First-principles data

Within DFT-r2SCAN, monoclinic Ti2MgS4 [C2/m] is found to have a field gradient Vzz (Mg) of -0.65 ×10²¹ V/m², a field gradient's asymmetry (Mg) of 0.25, a quadrupole coupling size (Mg) of 3.13 MHz, a highest NQR line (Mg) of 0.928 MHz, a field gradient Vzz (Ti) of -2.84 ×10²¹ V/m² and a field gradient's asymmetry (Ti) of 0.05.